DFT results

| Compound | Symmetry | Case | Method | Remark | Result |
|---|---|---|---|---|---|
| Ge2 N4 Sn1 | P21/m | - | PBE | doubtful | hole mass (harmonic mean over directions) 6.155 m_e |
| Ge4 Li4 Nb3 O20 Ta1 | Pm | - | PBE | - | hole mass (harmonic mean over directions) 2.563 m_e; energy of mixing from LiGeNbO5 and LiGeTaO5 in the Pnma structure 0.494 meV/atom |
| Pd1 Pt1 S2 Se2 | P-1 | - | PBEsol | - | hole mass (harmonic mean over directions) 0.673 m_e; energy of mixing from PdSeS and PtSeS in the P21/c structure 0.864 meV/atom |
| BiAsF10 | P4/m | - | PBE+D3 | doubtful | hole mass (harmonic mean over directions) 7.274 m_e |
| In4 S1 Se3 | C2/m | two-dimensional (2D) nanosheet, 1 layer thick | PBE+D3(BJ) | - | hole mass (harmonic mean over directions) 4.021 m_e |
| F1 H7 Sr4 | P-43m | - | PBE+D3(BJ) | - | hole mass (harmonic mean over directions) 0.428 m_e; highest zone-centre vibration of the computed cell 999.5 cm⁻¹; energy of mixing from SrF2 and SrH2 in the Fm-3m structure -0.336 meV/atom |
| Nb1 O7 Y3 | Cmcm | - | PBEsol | - | hole mass (harmonic mean over directions) 2.067 m_e |
| Mg1 O4 Sn3 | I4mm | two-dimensional (2D) nanosheet, 1 layer thick | PBEsol+D3 | - | hole mass (harmonic mean over directions) 2.874 m_e |